Calculated properties

| Compound | Case | Theory | Remark | q_stable at E_F = E_V(monolayer WS2) [e] | Stable charge state with the Fermi level at the conduction band minimum of monolayer WS2 [e] |
|---|---|---|---|---|---|
| S at the O site near the interface of a-HfO2 on ML WS2 | 3.0 Å into the amorphous HfO2 from interface 1, at a site bonded to 3 Hf | TASK | one site in one model; shallow levels aren't counted; includes a wider rearrangement of the stack; a more oxidized form may be more stable | 4 | 0.00 |